Computed values

We ran RPBE on intragranular diffusion of Th in bulk Ir (remark: the same calculation in r2SCAN missed its lab check) and found that its Em of the Th–vacancy complex on Ir sites is 2.35 eV.